First-principles data

formula  symmetry  method  result
BaCoAm₂S₅  I4/mcm  r2SCAN  electronic density of states N(EF) with SO coupling 0.89 per eV per atom
La₂TcPt₃Si₄  P4̄m2  r2SCAN  electronic density of states N(EF) with SO coupling 0.35 per eV per atom
Y₃MgIn₃Te₈  R3̄m  r²SCAN+rVV10  electronic density of states N(EF) with SO coupling 0.44 per eV per atom
Sc₃Ir₆Si₅  Pmmn  r2SCAN  electronic density of states N(EF) with SO coupling 0.37 per eV per atom; cohesive energy with SOC 6.30 eV per atom
Rb₂U₂TiS₆  C2/m  r²SCAN+rVV10  electronic density of states N(EF) with SO coupling 0.34 per eV per atom
CaPd₆Bi₂  P3̄m1  r2SCAN  electronic density of states N(EF) with SO coupling 0.49 per eV per atom
TlAgI3  P21/m  r²SCAN+rVV10  electronic density of states N(EF) with SO coupling 0.46 per eV per atom
TcAuAl₂  P4/mmm  r2SCAN  electronic density of states N(EF) with SO coupling 0.21 per eV per atom
Mn₂RhAu₆  C2/m  r2SCAN  electronic density of states N(EF) with SO coupling 0.30 per eV per atom
Ag2Au5Zn5  C2/m  r2SCAN  electronic density of states N(EF) with SO coupling 0.27 per eV per atom
Sr₂PtIn₂  C2/m  r2SCAN  electronic density of states N(EF) with SO coupling 0.56 per eV per atom
LaCu₂As₂O₄Te₂  C2/m  r2SCAN  electronic density of states N(EF) with SO coupling 0.18 per eV per atom
Au₆In  R3̄  r2SCAN  electronic density of states N(EF) with SO coupling 0.32 per eV per atom
Sr6Al2Bi  Immm  r2SCAN  electronic density of states N(EF) with SO coupling 0.49 per eV per atom
FrUSe2  P63/mmc  r²SCAN+rVV10  electronic density of states N(EF) with SO coupling 0.13 per eV per atom
Ti₃TaZn  C2/m  r2SCAN  electronic density of states N(EF) with SO coupling 0.89 per eV per atom; cohesive energy with SOC 4.63 eV per atom